r2SCAN+D3(BJ) run on ordered Ga0.5Sc0.5N (P-3m1), using the GaAlN2 cell parameters finished: calculated band gap = 2.7 eV
SevenNet-0 (machine-learned potential) run on Ni6Pt2Co (C2/m) finished: bulk modulus = 255 GPa
Hartree-Fock run on Sb2Se2Te (R3m), under +1.2% shear between [11-20] and [0001] finished: calculated smallest direct gap = 4.624 eV
DFT (PBEsol) run on PdSc2Sb3 (P-4m2) (remark: without LO-TO splitting) finished: highest zone-center phonon frequency = 204 cm⁻¹
DD-r2SCANH run on TaKF6 (P4_2/mcm) finished: calculated band gap = 12.7 eV
DFT (PBEsol) run on NiSr3N2O (P4/mmm) finished: net magnetic moment = 0.0 μB per atom
DFT (PBEsol) run on MgAuY2 (Fm-3m) (remark: without LO-TO splitting) finished: highest zone-center phonon frequency = 239 cm⁻¹
optB88-vdW run on ordered Zr0.5Ti0.5SeTe (P-3m1) (remark: doubtful: it includes the strain energy of another functional's geometry) finished: formation energy = -1.1 eV per atom
TASK run on Ga2B2P3Sb (R3m), +1.5% biaxial strain in the (0001) plane finished: mean electron effective mass = 0.20 electron masses
DFT (r2SCAN) run on CaCo2Sn2 (I4/mmm) finished: density of states within about 0.2 eV of the Fermi level = 0.477 states/eV per atom, shear modulus (Hill average) = 40.45 GPa, Young's modulus (Hill average) = 104.9 GPa, elastic constant C11 = 139.3 GPa, elastic constant C12 = 56.06 GPa, elastic constant C13 = 61.67 GPa
DFT-LDA run on Nb2Na3S11 (C2/c) finished: hole mass (harmonic mean over directions) = 1.693 m_e
DFT-LDA run on Zr2InN (P63/mmc), +1% uniaxial strain along [0001], other dimensions held finished: density of states within about 0.2 eV of the Fermi level = 0.410 states/eV per atom
DFT (r2SCAN) run on C14 Laves phase Co2Ta, under biaxial strain of +1% in the (0001) plane finished: strain normal to the (0001) plane = -0.722 %
DFT (r2SCAN) run on ordered Hf1.5Zr3Ti1.5FeSe2 (P31m), under 3 GPa finished: lattice constant a = 7.368 Å, lattice constant c = 6.870 Å, density = 8.503 g/cm³, mean distance to the nearest neighbour = 2.654 Å, shortest distance from Ti to its first shell of neighbours = 2.774 Å, longest distance from Ti to its first shell of neighbours = 3.459 Å
DD-r2SCANH run on Al5InAs4P2 (P3m1), under 6 GPa finished: onset of strong absorption (10 per μm) = 3.826 eV, reflectance at 589 nm = 24.51 %, refractive index at 589 nm = 2.961, extinction coefficient at 589 nm = 0.000, refractive index at 193 nm = 2.245, extinction coefficient at 193 nm = 3.124
DFT (r2SCAN) run on LuAgRb2F6 (Fm-3m) finished: volume = 18 Å³ per atom
M06-HF run on ZrNa2SeO6 (R-3) finished: calculated smallest direct gap = 11.46 eV
B1WC run on ZrY2CaO6 (R3), under +6.75% shear between [0001] and [11-20] finished: calculated smallest direct gap = 6.134 eV
DFT (PBEsol) run on Al4NP2Sb (Amm2) finished: calculated band gap = 0.0 eV
HSE06+D3 run on C2H2N2O (Pnma), under 3 GPa finished: volume = 10 Å³ per atom
DFT (r2SCAN) run on Cu3IrTa4 (Pmmm), +2.25% [010] uniaxial strain finished: volume = 15 Å³ per atom
EAM (force field) run on TaW7 (Cmmm) finished: volume = 16 Å³ per atom
DFT (PBEsol) run on Al3Pt2Nb (P4/mmm) (remark: without LO-TO splitting) finished: highest zone-center phonon frequency = 347 cm⁻¹
DFT (PBEsol) run on AlNi4Hf2Mg (P-3m1) finished: volume = 14 Å³ per atom